| Crystal | System | Functional | Remark | Result |
|---|---|---|---|---|
| GaN (gallium(III) nitride) | complex formed by a N self-interstitial and a substitutional Fe impurity at the Ga site, total magnetization (μB): 4 for q = 0, 3 for q = -1 | DD-r2SCAN | - | configuration coordinate displacement ΔQ for the 0/-1 transition 1.47 amu^½ Å; maximum ionic displacement between the 0 and -1 charge states 0.10 angstrom |
| In-Ga-Zn oxide (amorphous, 1:3:2 metal atomic ratio) | O atom (bonded to 3 Ga and 1 Zn; to 2 Ga and 1 Zn without the defect; 3.77 Å from the defect) at interstitial H (charge +1; as a hydroxyl; nearest metals Ga at 2.4 Å, Zn at 2.6 Å, In at 3.0 Å, Ga at 3.1 Å and Zn at 3.3 Å) | HSE06 on r2SCAN geometries | such values missed their lab check; a learned potential made the glass | ¹⁷O quadrupolar coupling constant C_Q 3.04 MHz |
| α-AlF₃(011̄2) plus one AlF₃ unit | reaction Al(tfac)* + 2 F* → AlF2(tfac)(g) (tfac = trifluoroacetylacetonate) at the added Al atom (originally bonded to 5 F), 1.92 nm² surface cell | RPBE//r2SCAN+rVV10 | not checked against measurements; a state may be metastable | desorption energy (E_des) of the etch product 0.81 eV |
| Al(111) (clean) | band of the skeletal bend at C bonded to three C and Ru (mixed with the rock of CH3 bonded to C; the higher in wavenumber of 2 such; one mode per cell) at the reacting site after the step Ru(dmbd)(CO)3 → Ru(dmbd)(CO)2* + CO* (dmbd = 2,3-dimethylbutadiene), cell area 1.1 nm² | rev-vdW-DF2 | not checked against measurements; the product may have lower forms | IR intensity per cell from the dynamic dipole normal to the surface 0.0 km/mol |
| amorphous In-Ga oxide (In:Ga = 2:1) | O atom (bonded to 3 In and 1 Ga; 3.41 Å from the defect) at interstitial H (charge +1; as a hydroxyl; nearest metals Ga at 2.3 Å, In at 2.4 Å, Ga at 2.6 Å, In at 3.0 Å and In at 3.4 Å) | HSE06 on r2SCAN geometries | such values missed their lab check; a learned potential made the glass | ¹⁷O quadrupolar coupling constant C_Q -3.77 MHz |
| Ru(0001)-(2×2)-O (hcp hollow, 1/4 ML) | band of the C-H stretch of CH bonded to two C and Ru (10 modes per cell) at the reacting site after the step RuCp2 → Ru(C5H5)* + C5H5*, cell area 1.0 nm² | r2SCAN+rVV10 | such values missed their lab check in r2SCAN+rVV10; the product may have lower forms | ω_harm (lowest mode of the band) 3153 cm-1; highest harmonic frequency in the band 3246 cm-1 |
| reactant complex of the gas-phase protolysis Hf(N(CH3)2)3Cp + CH3OH → Hf(N(CH3)2)2(CH3O)Cp + HN(CH3)2 | total electron spin 0 | ωB97X-D3(BJ) | - | scissile Hf–N bond distance 2.11 angstrom; MBO of the Hf–N bond that breaks in the reaction 0.83; scissile H–O bond distance 0.98 angstrom; MBO of the H–O bond that breaks in the reaction 0.90; Hf–O separation for the bond created by the reaction 3.75 angstrom; MBO(Hf–O) for the bond formed during the reaction 0.06 |
| gaseous Ti(SiHBrCl)Br3 | - | ωB97X-D3(BJ) | - | dipole moment 1.45 D |
| In-Ga-Zn oxide (amorphous, 2:3:1 metal atomic ratio) | Ga atom (bonded to 5 O; 2.50 Å from the defect) at interstitial H (charge +1; as a hydroxyl; nearest metals Ga at 2.4 Å, Ga at 2.5 Å, Ga at 2.6 Å, In at 2.8 Å and Zn at 2.8 Å) | r2SCAN | such values missed their lab check; a learned potential made the glass | C_Q(⁷¹Ga) 21.1 MHz; quadrupolar asymmetry parameter ηQ 0.81 |
| reaction Rh(C2H4)2(acac)* → Rh(C2H4)2* + acac* on Rh(211) precovered with 11.2 H per nm² | 1.78 nm² cell, acac: acetylacetonate | RPBE//rev-vdW-DF2 | the reactant is unbound in this method, so this means little | activation energy (Ea) relative to the adsorbed reactant state 0.45 eV |
| amorphous In-Zn oxide (In:Zn = 1:5) | O atom (bonded to 1 In and 3 Zn; 3.21 Å from the defect) at an O vacancy (charge +2; the missing O was bonded to 4 Zn; nearest metals Zn at 1.7 Å, Zn at 2.4 Å, Zn at 2.7 Å, Zn at 2.9 Å and In at 3.1 Å) | r2SCAN | not checked against measurements; a learned potential made the glass; includes a lasting rearrangement of the glass; without the cell's charged background, about 0.2 eV higher per unit of positive charge; with the core hole its sign may differ | O 1s binding energy shift without final-state effects, relative to the O average in the defect-free film 0.50 eV; initial-state ΔBE(O 1s) vs. the same atom without the defect 0.24 eV |
| an O vacancy near the interface of orthorhombic HfO2(100) on amorphous SiO2 | 0.3 Å into the orthorhombic HfO2 from interface 2, at a site bonded to 2 Hf + 1 Si | r2SCAN | one site in one model; a metastable level in HSE06; the defect moves or rebonds away from this site; a nearby site is lower; a lower state of another sort isn't counted; not converged with the cell's size; the same calculation in HSE06 missed its lab check | E(+2/+1) − Ev, orthorhombic HfO₂ 4.20 eV |
| reaction IrCp(CO)2* → Ir(CO)2* + (Cp)* on Ir(111) precovered with 5.6 NH per nm² | surface cell area 1.61 nm² | rev-vdW-DF2 | this method missed its lab check on clean surfaces' barriers; the layer rearranges into a lower form than its reference; the layer has a lower arrangement that the search missed; the barrier may be too high, as the path starts above the reactants' lowest state; counts from the reactant's rearranged layer; the top may be too high, as its layer is in a higher form than the reactant's; the search may have missed a lower arrangement of the layer; no saddle was found on the path | peak energy of the proposed reaction pathway with respect to the adsorbed reactant 2.62 eV |
| β-PbF2(111) | reaction PbCl* + F* + SiCl4(g) → PbCl2* + SiFCl3(g) at a top Pb atom (originally bonded to 7 F), 1.35 nm² cell | HSE06-D3(BJ)//r2SCAN+rVV10 | not checked against measurements; may include a rearrangement of the surface | reaction energy of ligand uptake -0.92 eV |
| oxidation of the Si–Ge bond in the SiGe cluster model SiH₂(GeH₃)-GeH₃ by HOCl in aqueous solution | microsolvated by 3 additional waters, 1 mol/L etchant, concerted oxidation | ωB97M-V/C-PCM//B3LYP-D4 | this method missed its lab check | Gibbs free energy of association of the separated reactants into the reactant complex at 25 °C 37.6 kJ mol⁻¹; Gibbs energy of the transition state relative to the separated reactants (Si-O forms, Ge-O forms, Si-Ge breaks, O-Cl breaks and H transfer, 25 °C) 121.2 kJ/mol; ΔG of the product complex vs. separated reactants (25 °C) -335.3 kJ mol⁻¹ |
| amorphous In-Ga-Zn oxide (In:Ga:Zn = 1:2:1) | O atom (bonded to 2 In and 1 Ga; 2.93 Å from the defect) at interstitial H (charge -1; as H on metal; nearest metals Ga at 1.5 Å, Ga at 2.6 Å, Ga at 2.8 Å, Ga at 3.4 Å and Zn at 3.4 Å) | r2SCAN | such values missed their lab check; a learned potential made the glass; usually not the lowest form at this charge; includes a lasting rearrangement of the glass; the sign means little, as η is near 1 | ¹⁷O quadrupolar coupling constant C_Q 4.22 MHz; quadrupolar asymmetry parameter ηQ 0.91 |